We ran HSE06 on Ge substituting for Si in Co2AlSi2 (P-3m1) (1 in 18) and found that its density of states within about 0.4 eV of the Fermi level is 0.236 states/eV per atom.
We ran HSE06 on a v_Al^{0} center (next to 4 Ag and 8 Al) in monoclinic Ag3 Al5 (P2/m, no. 10) (32-atom supercell) and found that its density of states within about 0.4 eV of the Fermi level is 0.293 states/eV per atom.
When triclinic Mg2 S5 Se1 Zn4 (P1, no. 1) is calculated with MACE-MPA-0 (machine-learned potential), the bulk modulus is 62 GPa.
When a Si_Ge center in tetragonal Ge1 Hf2 (I4/mcm, no. 140) (1 in every 8 substituted) is calculated with r²SCAN, the lattice constant a is 6.600 Å, the lattice constant c is 5.264 Å, the mean distance from the doped site to its 10 nearest neighbours is 2.764 Å and the change in volume per atom is -0.431 %.
When the (100) tetragonal Ni4 Ta3 surface (I4/mmm, no. 139) (slab thickness = 7.8 Å) is calculated with r2SCAN+rVV10, the density of states within about 0.2 eV of the Fermi level is 0.854 states/eV per atom.
We ran HSE06 on the (010) surface of Cd3ZnS3Se (Cm) (6.1 Å film) and found that its theoretical smallest direct gap is 2.996 eV.
When a Cr_W center in tetragonal Cu2 Pd3 W1 (P4/mmm, no. 123) (1 in every 4 substituted) is calculated with PBEsol (remark: doubtful), the net spin moment of the cell is 1.553 μB.
When Te substituting for S (site 3 of 3) in SrAg2GeS3Se (P1) (1 in 12) is calculated with DSH+SOC, the theoretical widest gap near the Fermi level is 1.710 eV and the theoretical gap between filled and empty levels is 1.710 eV.
We ran PBEsol on a (100) film of VPd2 (about 12 Å thick) and found that its lattice constant a is 3.760 Å, its lattice constant b is 8.186 Å, its mean distance to the nearest neighbour is 2.585 Å and its height between the outermost atoms is 10.75 Å.
We ran HSE06 on the (101) tetragonal Mg2 Nb1 Pd3 surface (P4/mmm, no. 123) (slab thickness = 5.6 Å) (remark: doubtful: it includes the strain energy of another functional's geometry) and found that its surface energy is 1.60 J/m2.
We ran r²SCAN on orthorhombic Au2 Ge2 Sr1 (Cmme, no. 67) and found that its lattice constant a is 6.322 Å, its lattice constant b is 6.362 Å and its lattice constant c is 10.70 Å.
We ran r²SCAN on a neutral Sr vacancy (site 4 of 4) in Ba3Sr5Ti8O24 (P4/mmm) (40-atom cell, from the pure elements) and found that its formation energy is 9.73 eV.
When the (100) monoclinic F6 Sr1 Te1 surface (C2/m, no. 12) (slab thickness = 8.9 Å) is calculated with SevenNet-0 (machine-learned potential), the surface energy is 0.07 J/m2.
We ran WC on the (001) orthorhombic K1 Li1 O1 surface (Cmce, no. 64) (slab thickness = 9.6 Å) and found that its electron affinity is 1.67 eV.
We ran r2SCAN+rVV10 on the (110) cubic Fe1 Pd1 Rh1 Zn1 surface (F-43m, no. 216) (slab thickness = 8.4 Å) (remark: doubtful) and found that its spin polarisation near the Fermi level is -60.42 %.
When the (001) monoclinic germania surface (slab thickness = 9.6 Å) is calculated with HISS, the ionization energy is 9.57 eV.
When the (0001) rhombohedral Ag2 Pt3 surface (R-3m, no. 166) (slab thickness = 11.7 Å) is calculated with rev-vdW-DF2, the density of states within about 0.2 eV of the Fermi level is 0.631 states/eV per atom.
When tetragonal Ga3 Pt1 Ru2 (P4/mmm, no. 123) is calculated with PBEsol, the formation energy is -0.43 eV/atom.
We ran PET-OMat-S (machine-learned potential) on Ag6ZrSnSe8 (Amm2) and found that its bulk modulus is 47 GPa.
We ran r²SCAN on monoclinic Li1 Na1 Se2 Zn1 (C2/m, no. 12) and found that its volume is 22.2 Å³/atom.
When tetragonal K2 Mg1 Sn1 Te4 (I-42m, no. 121) is calculated with DD-PBE0, the theoretical band gap is 1.76 eV.
When a F_O center in trigonal O6 Ru2 Sr1 (P-31m, no. 162) (1 in every 18 substituted) is calculated with rev-vdW-DF2, the net spin moment of the cell is 1.044 μB and the largest spin moment on one atom is 0.728 μB.
We ran rev-vdW-DF2 on the (100) tetragonal Cu1 Ir3 Zn4 surface (I4/mmm, no. 139) (slab thickness = 10.5 Å) and found that its density of states within about 0.2 eV of the Fermi level is 0.451 states/eV per atom.
When a C_i^{0} center in monoclinic Al4 Au8 Y1 (C2/m, no. 12) (26-atom supercell) is calculated with r²SCAN, the largest shift of a host atom is 0.524 Å.
We ran PET-OMAD-S (machine-learned potential) on a Sb_Mo center in hexagonal Al5 Mo1 (P6322, no. 182) (1 in every 8 substituted) and found that its substitution energy is 3.49 eV.
When hexagonal Cu1 Ge2 Pt3 Sc3 (P-62m, no. 189) is calculated with PET-MAD-S 1.6 (machine-learned potential), the elastic constant C44 is 55.99 GPa, the Poisson's ratio (Hill average) is 0.319, the longitudinal speed of sound in a polycrystal is 4.571 km/s, the transverse speed of sound in a polycrystal is 2.357 km/s and the elastic Debye temperature is 307.6 K.
When the (11-20) hexagonal Sn3 Sr1 Ti1 surface (P63/mmc, no. 194) (slab thickness = 13.8 Å) is calculated with HISS, the density of states within about 0.2 eV of the Fermi level is 0.361 states/eV per atom.
We ran PBEsol on the (11-20) rhombohedral La1 Se1 Te1 Tl1 surface (R3m, no. 160) (slab thickness = 8.9 Å) and found that its theoretical smallest direct gap is 1.770 eV.
When the (110) surface of NiAl5 (P4/mmm) (7.9 Å film) is calculated with r2SCAN+rVV10, the work function is 4.54 eV.
When rhombohedral As4 Ba3 Ca3 P2 (R32, no. 155) is calculated with HSE06, the theoretical band gap is 0.67 eV.
When the (101) surface of Sr4IrAu (P4/mmm) (8.5 Å film) is calculated with PET-OMat-S (machine-learned potential), the surface energy is 0.30 J/m2.
We ran LDA on a v_Y^{0} center (next to 1 As, 2 P and 3 Se) in monoclinic As1 P1 Se2 Y4 (P2/m, no. 10) (32 atoms per supercell, pure elements as reference) (remark: doubtful: it includes the strain energy of another functional's geometry) and found that its formation energy is 3.38 eV.